Simulation summary

KGeF₂I in P2₁/m was studied in LDA (remark: doubtful), where its electron effective mass m* equals 0.34 mₑ.

Ir4P3N5 in P1 was studied in N12 (remark: doubtful: the gap is so narrow that the bands may be inverted), where its electron effective mass m* equals 1.71 mₑ.

Within HSE03, B₅P₂AsBi₂ in P1 is found to have an electron effective mass m* of 0.26 mₑ.

Within r2SCAN, HgMg3Te4 in Cm is found to have an electron effective mass m* of 0.12 mₑ.

Within PBEsol, In₃Al₂P₃Sb₂ in Imm2 is found to have an electron effective mass m* of 0.07 mₑ.

Within r²SCAN+rVV10, PdSiS3 in C2/m is found to have an electron effective mass m* of 0.54 mₑ.

Ba₃TaN₃ in Cmcm was studied in PBEsol, where its electron effective mass m* equals 0.33 mₑ.

Within r2SCAN, Ba2SnTe3 in P-3m1 is found to have an electron effective mass m* of 0.29 mₑ.